Simulation summary

At the optB88-vdW//rev-vdW-DF2 level, the AlHCl–H bond-breaking step AlH₂Cl* → AlHCl* + H* on Al-terminated D023-ZrAl₃(110) (remark: the same calculation in rev-vdW-DF2 missed its lab check) shows an activation barrier from the adsorbed reactant of 0.37 eV and an energy of the transition state relative to the gas-phase reactant of -1.72 eV.